Calculated properties

Calculations on a (0001)-oriented trigonal lithium hydroxide surface (P-3m1) with r2SCAN+rVV10 yield a surface energy γ of 0.1 J/m^2.
With r2SCAN+rVV10, we obtain for a (211)-oriented antiperovskite La3AlN surface a surface energy γ of 1.2 J/m^2.
Calculations on a (001)-oriented tetragonal BaPt3Al4 surface (P4/mmm) (alternative slab cut) with DFT-r2SCAN yield a surface energy γ of 1.0 J/m^2.
With DFT-r2SCAN, we obtain for the (001) surface of TbRu2Si2 (I4/mmm) a surface energy γ of 1.6 J/m^2.
Calculations on a (121)-oriented orthorhombic Ca2NdMg4Ge4 surface (Imm2) with DFT-r2SCAN yield a surface energy γ of 0.7 J/m^2.
Calculations on a (110)-oriented B2 NbRu surface with DFT-r2SCAN yield a surface energy γ of 2.0 J/m^2.
Calculations on a (111)-oriented cubic LaZrRh2 surface (Pm-3m) with r2SCAN+rVV10 yield a surface energy γ of 1.5 J/m^2.
Calculations on a (10-11)-oriented rhombohedral La2Rh3Bi surface (R-3m) (alternative slab cut) with r2SCAN+rVV10 yield a surface energy γ of 1.2 J/m^2.
With DFT-r2SCAN, we obtain for a (10-12)-oriented hexagonal MgTiO2 surface (P6_3/mmc) (remark: may be polar) a surface energy γ of 1.8 J/m^2.
Calculations on the (100) surface of CsPt4Ge4 (I4/m) (another cut) with DFT-PBE yield a surface energy γ of 0.6 J/m^2.
With r2SCAN+rVV10, we obtain for a (211)-oriented B2 RhIn surface a surface energy γ of 1.7 J/m^2.
With r2SCAN+rVV10, we obtain for a (101)-oriented tetragonal CaCuN surface (P4_2/mmc) a surface energy γ of 1.4 J/m^2.